Compound  Symmetry  Case  Theory  Remark  Result
Pd5Zn  P-62m  -  PBEsol  -  DOS within ~0.2 eV of EF 1.404 states/eV per atom; GH 52.02 GPa; Young's modulus E in the Hill approximation 143.0 GPa; elastic stiffness constant C11 269.9 GPa; elastic stiffness constant C12 162.6 GPa; elastic stiffness constant C13 140.7 GPa
Cu2 Mg1 Y1  P4/mmm  -  HSE03  -  DOS within ~0.2 eV of EF 0.528 states/eV per atom; average vF 5.350 10⁵ m/s
MgSnTe2  R-3m  at 2 GPa  WC  -  DOS within ~0.2 eV of EF 0.029 states/eV per atom
Sc2HfTe4  Cmmm  -1% biaxial strain in the (001) plane  WC  -  DOS within ~0.2 eV of EF 0.601 states/eV per atom
Ga3 Mg1 Pt1  I4mm  -  r2SCAN  -  DOS within ~0.2 eV of EF 0.319 states/eV per atom; direction-averaged Drude plasma frequency 6.293 eV; Drude plasma frequency for light polarized in the basal plane 7.013 eV; ħω_p,c 4.524 eV; direction-averaged ρλ 12.09 10⁻¹⁶ Ω m²; ρλ perpendicular to the c-axis 9.964 10⁻¹⁶ Ω m²
C1 Mg1 Ta2  P63/mmc  -  AM05+SOC  -  DOS within ~0.2 eV of EF 0.296 states/eV per atom
Cu1 Mo3  P2/m  -  MS-PBEl  -  DOS within ~0.2 eV of EF 0.723 states/eV per atom; average vF 4.103 10⁵ m/s
HfCu4Ga  F-43m  -  r2SCAN  -  DOS within ~0.2 eV of EF 0.533 states/eV per atom; direction-averaged Drude plasma frequency 4.149 eV; direction-averaged ρλ 11.54 10⁻¹⁶ Ω m²
α-titanium  -  -1% uniaxial strain along [11-20]  TM  -  DOS within ~0.2 eV of EF 1.036 states/eV per atom; average vF 2.855 10⁵ m/s; elastic strain energy 1.204 meV per atom; applied uniaxial stress (σ > 0 for tension) -1.529 GPa
Ti6Si2C  P-62m  -  HSE12s  -  DOS within ~0.2 eV of EF 0.288 states/eV per atom
C1 Ga1 W2  P63/mmc  at 6 GPa  WC  -  DOS within ~0.2 eV of EF 0.521 states/eV per atom
Mo1 N1 V2  P4/nmm  -  AM05  -  DOS within ~0.2 eV of EF 0.670 states/eV per atom
Cs1 In2  Imma  -  PBEsol  -  DOS within ~0.2 eV of EF 0.797 states/eV per atom; GH 10.38 GPa; Young's modulus E in the Hill approximation 26.82 GPa; Poisson's ratio (Voigt–Reuss–Hill average) 0.291; polycrystalline longitudinal elastic wave velocity vl 2.468 km/s; transverse elastic wave velocity in the polycrystal 1.339 km/s
Au1 Ru2 Sc3  P4/mmm  -  HSE06  -  DOS within ~0.2 eV of EF 0.353 states/eV per atom
Al3 B1 P3 Sb1  P3m1  at 4 GPa  PBEsol  -  DOS within ~0.2 eV of EF 0.157 states/eV per atom
Ag1 Al4  R-3m  -  HSE06  -  DOS within ~0.2 eV of EF 0.258 states/eV per atom
Pd1 Rh1  R-3m  -  rSCAN  -  DOS within ~0.2 eV of EF 1.663 states/eV per atom; average vF 3.824 10⁵ m/s; direction-averaged Drude plasma frequency 7.605 eV; Drude plasma frequency for light polarized in the basal plane 7.594 eV; ħω_p,c 7.627 eV; direction-averaged ρλ 4.211 10⁻¹⁶ Ω m²
L12 Pt3Sn  Pm-3m  +2% biaxial strain in the (001) plane, other dimensions held  rev-vdW-DF2  -  DOS within ~0.2 eV of EF 0.335 states/eV per atom; average vF 2.854 10⁵ m/s; elastic strain energy 16.92 meV per atom; ⟨σ∥⟩ (tension positive) 7.594 GPa
Ca2 O4 V1  I4/mmm  -  r2SCAN  -  DOS within ~0.2 eV of EF 0.271 states/eV per atom; spin polarization near the Fermi level 93.05 %; max. atomic spin moment ms 0.815 Bohr magnetons
Pb2 S3  R-3m  on the lattice of Sn2S3  LDA  -  DOS within ~0.2 eV of EF 0.385 states/eV per atom
In1 Ir1 Rh1 Ti1  I-4m2  -  LDA  -  DOS within ~0.2 eV of EF 0.302 states/eV per atom; average vF 6.335 10⁵ m/s
BaSrZn2Ge2  P-3m1  -  rSCAN  -  DOS within ~0.2 eV of EF 0.196 states/eV per atom
Pd3 Rh2  I4/mmm  -  r²SCAN+rVV10  doubtful: the cells may be in different spin or electronic states, so their differences needn't come from the stated change  DOS within ~0.2 eV of EF 1.755 states/eV per atom
F6 K1 Rh1  R-3  -  WC  -  DOS within ~0.2 eV of EF 0.826 states/eV per atom; spin polarization near the Fermi level -99.99 %; max. atomic spin moment ms 1.190 Bohr magnetons
Hf3ZrC4  P4/mmm  -  MS1  -  DOS within ~0.2 eV of EF 0.131 states/eV per atom
Al1 Ge1 Ta6  Pm-3  -  BEEF-vdW  -  DOS within ~0.2 eV of EF 1.293 states/eV per atom
LuAl2Si2  P-3m1  +0.8% biaxial strain in the (0001) plane  PBEsol  -  DOS within ~0.2 eV of EF 0.283 states/eV per atom; elastic strain energy 1.154 meV per atom; ⟨σ∥⟩ (tension positive) 1.199 GPa
Ag4 Sb1 Sn1  P4/mmm  +1% biaxial strain in the (110) plane  OFR2  -  DOS within ~0.2 eV of EF 0.340 states/eV per atom; elastic strain energy 1.107 meV per atom; ⟨σ∥⟩ (tension positive) 0.954 GPa
Zr2TiZn  P4/mmm  -  HSE06  -  DOS within ~0.2 eV of EF 0.903 states/eV per atom; average vF 3.410 10⁵ m/s; GH 37.13 GPa; Young's modulus E in the Hill approximation 99.46 GPa; elastic stiffness constant C11 152.1 GPa; elastic stiffness constant C12 59.67 GPa
Hf2MnAu  P4/mmm  on the lattice of Hf2MoAu  HSE06  -  DOS within ~0.2 eV of EF 0.467 states/eV per atom; average vF 4.405 10⁵ m/s
Hf1 Mo1 S3 Te1  P3m1  at 1 GPa  r2SCAN  -  DOS within ~0.2 eV of EF 0.532 states/eV per atom
Au1 Ca1 Ge1  P-6m2  -  r2SCAN  -  DOS within ~0.2 eV of EF 0.299 states/eV per atom; average vF 7.377 10⁵ m/s